Computed values

compound & symmetry & system & experiment & functional & result \\
\hline
Ti$_2$YLaO$_5$S$_2$ & I4mm & gap: HSE06, wavelength: 589, thickness: 500 & - & r²SCAN with independent particles and HSE06's gap & spread of the onset of absorption between polarisations 0.03 eV; absorption coefficient at 589 nm 0.13 per μm; limiting solar efficiency of a film 500 nm thick 7.4 %; electronic permittivity by independent particles 5.69 \\
Ga$_2$Ge$_2$SeS & R3m & - & - & r²SCAN+D4 with independent particles and HSE06's gap & spread of the onset of absorption between polarisations 0.96 eV; limiting solar efficiency of a film 500 nm thick 23.0 %; electronic permittivity by independent particles 8.75; absorption coefficient at 589 nm 2.99 per μm \\
MgAg$_2$O$_4$ & I4$_1$/a & - & - & r²SCAN with independent particles and HSE06's gap & spread of the onset of absorption between polarisations 0.05 eV; electronic permittivity by independent particles 7.82; limiting solar efficiency of a film 500 nm thick 10.5 %; absorption coefficient at 589 nm 0.00 per μm \\
GaAsHCl & P3m1 & - & - & r²SCAN with independent particles and HSE06's gap & spread of the onset of absorption between polarisations 2.51 eV; electronic permittivity by independent particles 5.27; limiting solar efficiency of a film 500 nm thick 17.7 %; absorption coefficient at 589 nm 0.00 per μm \\
LuCuO3 & Pbcm & - & - & r²SCAN+U+rVV10 with independent particles and r²SCAN+U+rVV10's gap & spread of the onset of absorption between polarisations 0.03 eV; electronic permittivity by independent particles 8.01 \\
LiSiB$_6$ & Cmce & gap: HSE06, wavelength: 350, thickness: 500 & - & r²SCAN+rVV10 with independent particles and HSE06's gap & spread of the onset of absorption between polarisations 0.04 eV; absorption coefficient at 350 nm 7.92 per μm; limiting solar efficiency of a film 500 nm thick 4.6 %; electronic permittivity by independent particles 7.80 \\
Fe4O5 & P21 & gap: own, wavelength: 589, thickness: 30 & - & r²SCAN+U with independent particles and r²SCAN+U's gap & spread of the onset of absorption between polarisations 0.32 eV; absorption coefficient at 589 nm 4.97 per μm; limiting solar efficiency of a film 30 nm thick 7.7 %; electronic permittivity by independent particles 6.56 \\
GaSbHBr & P3m1 & - & - & r²SCAN with independent particles and HSE06's gap & spread of the onset of absorption between polarisations 2.42 eV; electronic permittivity by independent particles 6.52; limiting solar efficiency of a film 500 nm thick 32.4 %; absorption coefficient at 589 nm 11.49 per μm \\
NiK$_2$Te$_2$ & Immm & - & - & r²SCAN+rVV10 with independent particles and HSE06's gap & spread of the onset of absorption between polarisations 0.35 eV; electronic permittivity by independent particles 5.88; limiting solar efficiency of a film 500 nm thick 4.5 %; absorption coefficient at 589 nm 0.00 per μm \\
Li2Ca11Si4S14 & P-3m1 & - & - & r²SCAN+rVV10 with independent particles and HSE06's gap & spread of the onset of absorption between polarisations 2.07 eV; electronic permittivity by independent particles 5.31; limiting solar efficiency of a film 500 nm thick 24.4 %; absorption coefficient at 589 nm 1.54 per μm \\
B-V2O5 & C2/c & gap: HSE06, wavelength: 248, thickness: 500 & V2O5 (Pmmn): electronic permittivity 4 & r²SCAN+U with independent particles and HSE06's gap & spread of the onset of absorption between polarisations 0.34 eV; absorption coefficient at 248 nm 95.08 per μm; limiting solar efficiency of a film 500 nm thick 5.6 %; electronic permittivity by independent particles 7.39; Abbe number 7.7 \\
K$_5$TeSe$_2$ & I4/m & - & - & r²SCAN with independent particles and HSE06's gap & spread of the onset of absorption between polarisations 1.45 eV; electronic permittivity by independent particles 4.74; limiting solar efficiency of a film 500 nm thick 11.6 % \\